DFT results

[HSE06] rhombohedral Bi2Cs2HgRb2 [No. 166]: mean atomic volume = 56.1 Å3/atom
[PBEsol+DMFT] cubic AsMnRu2 [No. 225], Au replacing Ru, 1 out of 16: largest paramagnetic-state d-shell local moment at long times = 3.626 Bohr magnetons, maximum equal-time d-shell moment = 3.766 Bohr magnetons
[HISS] Ga3TeSeS, Al substituting for Ga (next to 1 Ga, 1 S and 2 Te) in a sheet, 5.56% Al (remark: doubtful: the k-mesh, or the interpolation on it, may be too coarse): theoretical largest gap near E_F = 2.685 eV, theoretical energy gap between occupied and unoccupied states = 2.685 eV
[r2SCAN0] triclinic Gd2O7V2 [No. 2] (remark: not the ground state; doubtful): theoretical largest gap near E_F = 3.585 eV
[TASK] tetragonal Pd5SnTe2 [No. 139], 2D slab, 2L: density of states N(E) averaged over approximately E_F ± 0.2 eV = 0.371 states/eV per atom
[r2SCAN] (100) orthorhombic GeHfIr surface [No. 62], d_slab = 6.5 Å: work function = 3.18 eV
[r2SCAN+SOC] UTcC2 [Pnma], (001) surface, 11.0 Å film (remark: doubtful: it includes the strain energy of another functional's geometry): E_surf = 2.76 J m-2
[r2SCAN] A15 AlMo3: density of states N(E) averaged over approximately E_F ± 0.4 eV = 0.435 states/eV per atom
[r2SCAN+SOC] tetragonal AuIn3Pd12 [No. 123]: density of states N(E) averaged over approximately E_F ± 0.4 eV = 0.749 states/eV per atom
[HSE06] K3Ta2PbO9 [P-3m1], Ba substituting for K (site 1 of 2), 1 in 6: energy of substitution = -5.55 eV
[r2SCAN] monoclinic AsNbTe [No. 12], W replacing Nb, 1 out of 10: density of states N(E) averaged over approximately E_F ± 0.4 eV = 0.591 states/eV per atom
[r2SCAN] orthorhombic AgBr3Rb2 [No. 62], Pt replacing Ag, 1 out of 8: total magnetization of the cell = 1 Bohr magnetons, maximum spin magnetic moment on a single atom = 0.681 Bohr magnetons
[r2SCAN+D3(BJ)-ATM] Mg6LaCu2 [P4/mmm], neutral Mg-on-La antisite, 72-atom cell: density of states N(E) averaged over approximately E_F ± 0.4 eV = 0.486 states/eV per atom
[HSE06] AuCu3-type Al3Pu, neutral Al self-interstitial, supercell of 32 atoms: total magnetization of the cell = 0.000 Bohr magnetons
[PBEsol] (11-20) hexagonal AsC2Hf4Sb surface [No. 187], d_slab = 8.4 Å: E_surf = 2.13 J m-2
[r2SCAN] tetragonal AuHf4Rh [No. 123], neutral missing Rh atom, supercell of 24 atoms: density of states N(E) averaged over approximately E_F ± 0.4 eV = 0.575 states/eV per atom
[TM] cubic CMg2Sc6 [No. 225], neutral missing Sc atom, supercell size: 36 atoms, reference: pure elements (remark: doubtful: it includes the strain energy of another functional's geometry): energy of formation = 2.58 eV
[r2SCAN] tetragonal AlIrSc2 [No. 123], neutral Sc-on-Al antisite, supercell size: 32 atoms, reference: pure elements: energy of formation = 1.63 eV
[PBEsol] orthorhombic Fe3InSn2 [No. 65] (remark: not the ground state): density of states N(E) averaged over approximately E_F ± 0.4 eV = 0.677 states/eV per atom, spin polarisation in the vicinity of the Fermi level = -42.92 %, Hill shear modulus = 68.48 GPa, E_Hill = 172.7 GPa, C11 = 224.0 GPa, C12 = 93.92 GPa
[TASK] (0001) rhombohedral Al4NiRh2 surface [No. 166], d_slab = 20.0 Å: work function = 4.18 eV
[LDA] rhombohedral CuNi2PdSc4 [No. 166]: density of states N(E) averaged over approximately E_F ± 0.4 eV = 0.737 states/eV per atom
[PBEsol] monoclinic As2Sc6Se3Si [No. 12], neutral missing As atom, supercell size: 36 atoms, reference: pure elements: energy of formation = 3.39 eV
[PBEsol] trigonal AgAu2Ga2Sc [No. 164] (remark: without LO-TO splitting): ω_max(Γ) = 212 cm^-1
[PBEsol] trigonal AuSbSn [No. 156], neutral Sn-on-Au antisite, supercell size: 27 atoms, reference: pure elements: energy of formation = 0.49 eV